DFT results

IrF$_3$(01$\bar{1}$2) [R$\bar{3}$c] covered by Ir(111) [Fm$\bar{3}$m] by r2SCAN+rVV10 (remark: this method failed a lab check: work of separation) -> W$_{sep}$ 1.52 J/m2